Calculated properties

CoGaAl2 (Cmcm) by r2SCAN => real permittivity ε′ at 633 nm 12, imaginary part of the dielectric constant at a wavelength of 633 nm 27
CrFeIr$_2$ (P4/mmm) by r2SCAN => real permittivity ε′ at 633 nm -0.02, imaginary part of the dielectric constant at a wavelength of 633 nm 48